{"compound": "NbCoSi", "space_group": "P4/nmm, tetragonal", "system": "(001) surface, 6.2 Å thick layer", "method": "TM", "work function Φ [eV]": 3.51}
{"compound": "Zr2Ti3Ni2", "space_group": "C2/m, monoclinic", "system": "substitutional Ag impurity at the Ni site, 1 out of 8", "method": "GGA-PBEsol", "average DOS within approximately ±0.4 eV of the Fermi level [states/eV per atom]": 1.194}
{"compound": "HfRhNi2", "space_group": "P4/mmm, tetragonal", "system": "substitutional Ir impurity at the Rh site, 1 out of 8", "method": "GGA-PBEsol", "ΔE_sub [eV]": 0.00}
{"compound": "CaZr3N4", "space_group": "P63/mmc, hexagonal", "system": "neutral N vacancy (next to 6 Zr), vs. pure elements, 48 atoms/cell", "method": "PET-OMat-S (machine-learned potential)", "defect formation energy [eV]": 3.55}